Crystal & Space group & System & Method & Remark & Calculated energy gap of the photodiode's absorbing layer [eV] \\
\hline
Sr$_3$Sn$_4$S$_5$ & #166 & wavelength: 980, thickness: 1500, diameter: 20, bias: 2, gap: HSE06, bands: hse06 & HSE06, with r2SCAN's spin-orbit correction & - & 0.58 \\
CdGaAsS & #31 & wavelength: 530, thickness: 600, diameter: 10, bias: 0.5, gap: HSE06, bands: semilocal & HSE06, with r2SCAN's spin-orbit correction & - & 1.47 \\
BiIn$_7$Sb$_2$Te$_6$ & #5 & wavelength: 850, thickness: 800, diameter: 10, bias: 2.8, gap: HSE06, bands: hse06 & HSE06, with r2SCAN's spin-orbit correction & - & 0.60 \\
CaP$_2$N$_4$ & #4 & wavelength: 193, thickness: 2000, diameter: 80, bias: 5, gap: HSE06, bands: semilocal & HSE06, without spin-orbit coupling & - & 5.59 \\
La$_3$In$_5$O$_{12}$ & #230 & wavelength: 213, thickness: 1200, diameter: 40, bias: 3, gap: HSE06, bands: semilocal & HSE06, with r2SCAN's spin-orbit correction & - & 3.69 \\
MgIn$_2$Te$_4$ & #166 & wavelength: 850, thickness: 1500, diameter: 30, bias: 3, gap: HSE06, bands: hse06 & HSE06, with r2SCAN's spin-orbit correction & - & 0.88 \\
ordered ZnSe$_{0.75}$S$_{0.25}$ & #215 & wavelength: 405, thickness: 500, diameter: 20, bias: 1.2, gap: HSE06, bands: semilocal & HSE06, with r2SCAN's spin-orbit correction & - & 2.54 \\
CsGeCl$_3$ & #14 & - & HSE06, with r2SCAN's spin-orbit correction & - & 4.17 \\
La3Ga5O12 & Ia-3d & wavelength: 213, thickness: 1200, diameter: 40, bias: 3, gap: HSE06, bands: semilocal, shift: 0.72 & HSE06, with r2SCAN's spin-orbit correction and a shift set by hand & with an input set by hand & 5.49 \\
Zn$_4$Ge$_3$Se$_{10}$ & #122 & - & HSE06, with r2SCAN's spin-orbit correction & - & 2.29 \\
MgSnAsP & #33 & wavelength: 470, thickness: 500, diameter: 20, bias: 1.2, gap: HSE06, bands: semilocal & HSE06, with r2SCAN's spin-orbit correction & - & 1.66 \\
Th$_5$SnO$_{12}$ & #29 & wavelength: 248, thickness: 2000, diameter: 80, bias: 5, gap: HSE06, bands: semilocal, shift: 0.34 & HSE06, with r2SCAN's spin-orbit correction and a shift set by hand & with an input set by hand & 4.38 \\
MgSnSbAs & #24 & wavelength: 850, thickness: 1000, diameter: 20, bias: 1, gap: HSE06, bands: hse06 & HSE06, with r2SCAN's spin-orbit correction & - & 0.75 \\
InCl$_2$F & #71 & wavelength: 193, thickness: 2000, diameter: 80, bias: 5, gap: HSE06, bands: semilocal & HSE06, with r2SCAN's spin-orbit correction & - & 4.76 \\
Pd$_3$P$_4$S$_2$ & #14 & wavelength: 630, thickness: 500, diameter: 5, bias: 0, gap: HSE06, bands: semilocal, shift: 0.17 & HSE06, with r2SCAN's spin-orbit correction and a shift set by hand & with an input set by hand & 1.81 \\
cuspidine-type Nd$_4$Ga$_2$O$_9$ & - & - & HSE06, without spin-orbit coupling & 4f levels left out & 5.21 \\
K$_2$MgH$_4$ & #139 & wavelength: 248, thickness: 2000, diameter: 50, bias: 3, gap: HSE06, bands: semilocal & HSE06, without spin-orbit coupling & - & 4.50 \\
MgGe$_2$As$_2$Se$_2$ & #166 & wavelength: 850, thickness: 1500, diameter: 30, bias: 3, gap: HSE06, bands: hse06 & HSE06, with r2SCAN's spin-orbit correction & - & 0.96 \\
ordered Ga$_{0.5}$Al$_{0.5}$N & #31 & wavelength: 248, thickness: 2000, diameter: 50, bias: 3, gap: HSE06, bands: semilocal & HSE06, with r2SCAN's spin-orbit correction & - & 4.06 \\
Zn$_4$Ga$_5$Al$_3$O$_{16}$ & #160 & - & HSE06, with r2SCAN's spin-orbit correction & - & 4.12 \\
MgSnN$_2$ & #65 & wavelength: 470, thickness: 500, diameter: 20, bias: 1.2, gap: HSE06, bands: semilocal & HSE06, with r2SCAN's spin-orbit correction & - & 1.99 \\
Sr2CaPbSe4 & P4/mmm & wavelength: 980, thickness: 1000, diameter: 20, bias: 1, gap: HSE06, bands: hse06 & HSE06, with r2SCAN's spin-orbit correction & - & 0.58 \\
wurtzite AlAs & - & wavelength: 355, thickness: 2000, diameter: 50, bias: 3, gap: HSE06, bands: semilocal & HSE06, with r2SCAN's spin-orbit correction & - & 2.28 \\
In$_2$Al$_3$BiSb$_4$ & #160 & wavelength: 940, thickness: 800, diameter: 10, bias: 2.8, gap: HSE06, bands: hse06 & HSE06, with r2SCAN's spin-orbit correction & - & 0.70 \\
MgZnGe$_2$As$_4$ & #17 & wavelength: 630, thickness: 500, diameter: 5, bias: 0, gap: HSE06, bands: semilocal & HSE06, with r2SCAN's spin-orbit correction & - & 1.12 \\
Ruddlesden-Popper Ba$_2$SnO$_4$ & - & wavelength: 193, thickness: 2000, diameter: 80, bias: 5, gap: HSE06, bands: semilocal & HSE06, with r2SCAN's spin-orbit correction & - & 4.45 \\
rhombohedral GeSe & - & wavelength: 670, thickness: 2500, diameter: 30, bias: 5, gap: HSE06, bands: semilocal & HSE06, with r2SCAN's spin-orbit correction & - & 0.60 \\
MgAlSbTe & #31 & wavelength: 355, thickness: 2000, diameter: 80, bias: 5, gap: HSE06, bands: semilocal & HSE06, with r2SCAN's spin-orbit correction & - & 2.18 \\
LiGaO2 & Pna21 & wavelength: 193, thickness: 1200, diameter: 40, bias: 3, gap: HSE06, bands: semilocal & HSE06, with r2SCAN's spin-orbit correction & - & 5.09 \\
PbSb2O6-type SrSb2O6 & P-31m & wavelength: 193, thickness: 2000, diameter: 80, bias: 5, gap: HSE06, bands: semilocal & HSE06, with r2SCAN's spin-orbit correction & - & 4.83 \\
Cd$_2$TeO$_5$ & #15 & wavelength: 355, thickness: 2000, diameter: 80, bias: 5, gap: HSE06, bands: semilocal & HSE06, with r2SCAN's spin-orbit correction & - & 2.25 \\
Sr$_3$Ca$_6$Sn$_2$GeS$_{12}$ & #25 & - & HSE06, with r2SCAN's spin-orbit correction & - & 1.05 \\